First-principles data

Within r2SCAN+SOC, Zr(Hf) (13-fold site) in Hf3Pd4Ge2Si2 (space group C2/m) (sublattice concentration 1/9) is found to have a density of states within about 0.4 eV of the Fermi level of 0.302 states/eV per atom. Within HSE, Cl(S) (6-fold site) in ScTl2BiS4 (space group P2/m) (sublattice concentration 1/16) is found to have a computed widest gap near the Fermi level of 1.152 eV and a computed gap between filled and empty levels of 0.000 eV. Sn substituting for Pt in CoPt3 (space group Pm-3m) (1 in 24) was studied in r²SCAN, where its substitution energy equals -0.4 eV. Zr2N2O(100) (space group I4/mmm) (12.0 Å thin film) was studied in HSE, where its computed smallest direct gap equals 3.469 eV. YNi2Al2 (space group I4/mmm) was studied in HSE, where its density of states within about 0.2 eV of the Fermi level equals 0.664 states/eV per atom. Within r²SCAN, V(Mo)⁰ (site 3 of 5) in WMo14Al (space group P4/mmm) (32 atoms per supercell) is found to have a mean outward shift of the defect site's first shell of neighbours of -0.020 Å and a largest shift of a host atom of 0.023 Å. The (100) surface of LaYBC2 (space group I4mm) (9.4 Å film) was studied in HSE12, where its computed band gap equals 0.0 eV. Ir3RhIn4(100) (space group I4/mmm) (9.1 Å thin film) was studied in GGA-PBEsol, where its work function equals 4.8 eV. Within rSCAN, the (111) surface of UN2 (space group Fm-3m) (18.1 Å film) is found to have an ionization energy of 5.7 eV. Within HSE, KIBr2 (space group R-3m) is found to have a computed smallest direct gap of 3.119 eV and a hole mass (harmonic mean over directions) of 2.061 m_e. MgSc2MnO6(11-20) (space group R-3) (5.3 Å thin film) was studied in HSEsol, where its largest spin moment on one atom equals 2.645 μB. Within r2SCAN+rVV10, LuPdAl(10-10) (space group P-62m) (12.4 Å thin film) is found to have a work function of 3.5 eV. Within GGA-PBEsol, Ti2NbAl5(100) (space group I4/mmm) (3.9 Å thin film) is found to have a computed band gap of 0.0 eV. Within HSE06+D3, a freestanding sheet of CaS2O6 (space group R3) (number of layers: 1) is found to have a cleavage energy of 0.1 J/m². ScAg3Zn8 (space group P3m1) was studied in vdW-DF2, where its density of states within about 0.4 eV of the Fermi level equals 0.387 states/eV per atom. Within PET-OMat-S (machine-learned potential), K2Hg2AsSb (space group P3m1) is found to have a bulk modulus of 21 GPa.